Calculated properties

1. monoclinic HfO2 [P21/c], Ca on Hf's site next to N on O's site, charge +2, spin 1/2, on the O site with 3 Hf at a mean 2.08 Å, about C1 symmetry, nucleus: Hf with 7 O at 2.05 to 2.22 Å and 1 N at 2.60 Å, 2.6 Å from the atom with the most spin: PBEsol on HSE06 geometries (remark: the isotropic part lacks core polarization) A_iso(¹⁷⁷Hf) 3.13 MHz, ¹⁷⁷Hf anisotropic hyperfine parameter b (A∥ = a + 2b) 2.05 MHz